DFT results

compound & case & functional & remark & result \\
\hline
(0001) surface of GaN, three quarters of its topmost gallium atoms capped by OH and the remainder by H$_{2}$O, following adsorption of 1.0 HF per square nanometer & 1.05 nm² cell & r2SCAN+rVV10 & a rebuilt layer, which a real surface needn't reach; the polar slab has an unscreened field; the starting surface has a lower form & number of broken back bonds in the cell 8 \\
a-Si:H supercell of composition H$_{12}$Si$_{108}$ (hydrogen atomic fraction 10%) & reaction Si-Si + CH3OH → Si-OCH3 + H-Si of one molecule with one Si-Si bond, at one 2.36 Å bond picked as typical, with the attacked Si bonded to 4 Si, and the leaving Si to 4 Si at angles of 88°, 102° and 111° to the bond & PBE0-D3(BJ) on r2SCAN+rVV10 geometries & the same calculation in r2SCAN+rVV10 missed its lab check on reaction energies; a learned potential made the glass; some cells of the glass have a lower form & reaction energy (from the free gas and the empty glass, negative if favourable) 0.90 eV \\